{"formula": "near-interface oxygen vacancy in a-HfO2/a-In2O3", "case": "5.3 Å into the amorphous In2O3 from interface 2, at a site bonded to 4 In", "xc": "DFT-HSE06", "remark": "one site in one model; shallow levels aren't counted; the defect moves or rebonds away from this site; a lower structure may be missing", "q for E_VBM ≤ E_F ≤ E_CBM in a-In2O3 [e]": 2}